| compound | space group | system | theory | remark | result |
|---|---|---|---|---|---|
| scandium titanium platinum nitride ScTi2PtN | I4/mcm, #140 | (100) surface, 11.4 Å slab | r2SCAN | - | density of electronic states g(E) within roughly 0.2 eV on either side of the Fermi level 0.522 states/eV per atom |
| V4Pd | Fmmm | (100) surface, 10.7 Å film | HSE06 | - | density of electronic states g(E) within roughly 0.2 eV on either side of the Fermi level 0.756 states/eV per atom |
| Ti-Ag compound Ti2Ag3 | P4/nmm, #129 | (100) surface, 5.0 Å slab | r2SCAN+SOC | doubtful | density of electronic states g(E) within roughly 0.2 eV on either side of the Fermi level 0.639 states/eV per atom; highest spin moment of any atom 1.426 μ_B; maximum absolute local orbital moment 0.016 μ_B |
| titanium niobium molybdenum nitride TiNbMo2N4 | P-6m2, #187 | (11-20) surface, 4.3 Å slab | r2SCAN+SOC | - | density of electronic states g(E) within roughly 0.2 eV on either side of the Fermi level 0.691 states/eV per atom |
| UNi2Sn | Fm-3m | (110) surface, 6.8 Å film | PBEsol | - | density of electronic states g(E) within roughly 0.2 eV on either side of the Fermi level 1.830 states/eV per atom; spin polarisation near the Fermi level 48.69 %; highest spin moment of any atom 1.891 μ_B |
| gold tin antimonide AuSn5Sb4 | I4/mmm, #139 | (100) surface, 8.5 Å slab | HISS | doubtful | density of electronic states g(E) within roughly 0.2 eV on either side of the Fermi level 0.336 states/eV per atom |
| Ba-La-Zn compound BaLa2Zn3 | P4/mmm, #123 | (101) surface, 14.3 Å slab | AM05 | - | density of electronic states g(E) within roughly 0.2 eV on either side of the Fermi level 0.949 states/eV per atom |
| ZrMo4 | I4/m | (100) surface, 7.2 Å film | SG4 | - | density of electronic states g(E) within roughly 0.2 eV on either side of the Fermi level 0.909 states/eV per atom |
| HfMn2P2 | I4/mmm | - | PBEsol | - | density of electronic states g(E) within roughly 0.2 eV on either side of the Fermi level 0.718 states/eV per atom |
| Ba-Mg-La compound BaMg3La2 | P4/mmm, #123 | (101) surface, 11.4 Å slab | HSE06 | - | density of electronic states g(E) within roughly 0.2 eV on either side of the Fermi level 0.967 states/eV per atom |
| titanium nitride Ti4N5 | I4/m, #87 | - | PBEsol | - | density of electronic states g(E) within roughly 0.2 eV on either side of the Fermi level 0.221 states/eV per atom |
| Mg5Cu4Zn | P4/mmm | - | WC | - | density of electronic states g(E) within roughly 0.2 eV on either side of the Fermi level 0.314 states/eV per atom |
| tetragonal CeC2 | - | - | PBEsol | doubtful: the average over energy may be far from the value at the Fermi level itself, and can even change the other way | density of electronic states g(E) within roughly 0.2 eV on either side of the Fermi level 1.353 states/eV per atom |
| Sc-Au-Ag compound ScAuAg | - | (110)-oriented slab, thickness ~7 Å, Pd replacing the outermost Ag atoms | r2SCAN | - | density of electronic states g(E) within roughly 0.2 eV on either side of the Fermi level 0.631 states/eV per atom |
| Ti-Bi compound TiBi2 | Fddd, #70 | (100) surface, 7.2 Å slab | PBEsol | - | density of electronic states g(E) within roughly 0.2 eV on either side of the Fermi level 0.839 states/eV per atom |
| LaYAu4 | P4/mmm | (101) surface, 10.4 Å film | PBEsol | - | density of electronic states g(E) within roughly 0.2 eV on either side of the Fermi level 0.490 states/eV per atom |